First-principles data

[HISS] monoclinic hafnia, Ti-vacancy pair (TiHf–VO), 4-fold Hf-coordinated O site, mean distance 2.20 Å, total magnetic moment 1 μB for q = -1 and 2 μB for q = -2 (remark: the host also self-traps holes; such values missed their lab check): emission width at 0 K (hole capture at charge -2) = 0.53 eV
[DFT-PBEsol] α-quartz SiO2(10-10) with 7.6 vicinal silanols per nm², band of the Si-O stretch of OH bonded to Si (the lower in wavenumber of 2 such; 5 modes per cell), 1.3 nm² cell (remark: such values missed their lab check in r2SCAN+rVV10): harmonic wavenumber (intensity-weighted mean) = 888 cm-1